Computed values

4H-carborundum, complex formed by a carbon vacancy defect and silicon-site phosphorus, 4H polytype, charge 0, spin 1/2, on the quasi-cubic site of C and the quasi-cubic site of Si, about Cs symmetry, nucleus: C with 1 P at 1.86 Å and 3 Si at 1.89 to 1.91 Å, 4.78 Å from the atom with the most spin by HSE06 hybrid DFT => principal ¹³C hyperfine value (smallest in size) 7.68 MHz, principal ¹³C hyperfine value (middle in size) 7.93 MHz, principal ¹³C hyperfine value (largest in size) 13.3 MHz, core-polarization part of the isotropic ¹³C hyperfine coupling -1.83 MHz